formula & case & theory & remark & gas-phase electronic part of the Gibbs energy barrier at 25 °C [kJ/mol] & continuum solvation part of the Gibbs energy barrier at 25 °C [kJ/mol] & zero-point part of the Gibbs energy barrier at 25 °C [kJ/mol] & thermal enthalpy part of the Gibbs energy barrier at 25 °C [kJ/mol] & entropic (-TΔS) part of the Gibbs energy barrier at 25 °C [kJ/mol] \\
\hline
aqueous cleavage of the Si-Ge bond of Si(OH)2-Ge on an edge of a ten-atom cage cut from silicon and capped with H, as on a (100) face, with Si elsewhere (a cluster model of SiGe) by F⁻ & explicit solvation by 3 further H2O, 1 mol dm⁻³ etchant, by an associative mechanism & ωB97M-V/SMD//B3LYP-D4 & this method missed its lab check; ωB97M-V's barriers for Ge and SiGe are far above those from measured etch rates & -161.1 & 119.2 & 14.0 & -4.3 & 66.2 \\
cleavage of the Ge–Si bond by HF in water for the GeH$_{2}$(SiH$_{3}$)-SiH$_{3}$ cluster model of SiGe & explicit solvation by 2 extra waters, 1 molar etchant, direct channel, not via an adduct & ωB97M-V/SMD//B3LYP-D4 & this method missed its lab check; ωB97M-V's barriers for Ge and SiGe are far above those from measured etch rates & 194.0 & -50.2 & -0.8 & 0.2 & 47.4 \\
Si–Ge bond oxidation in SiH$_{2}$(GeH$_{3}$)-GeH$_{3}$ (SiGe cluster model) by aqueous H$_{2}$O$_{2}$ & one-step oxidation, 1 extra explicit water, 1 M etchant & ωB97M-V/SMD//B3LYP-D4 & this method missed its lab check; ωB97M-V's barriers for Ge and SiGe are far above those from measured etch rates & 129.6 & -37.2 & 2.0 & -0.6 & 46.0 \\
the aqueous cleavage of the Si-N bond of Si(SiH3)(NH2)2-NHSiH3 (a cluster model of silicon-rich nitride) by HF with H3O⁺ & 3 further explicit waters, etchant at 1 mol/L, its parts already together, associative path & ωB97M-V/SMD//B3LYP-D4 & this method missed its lab check; probably overstates the barrier, as another protonated group would leave first; ωB97M-V's Si-N barriers are far below those from measured etch rates & 58.5 & -21.3 & -6.0 & -7.1 & 14.9 \\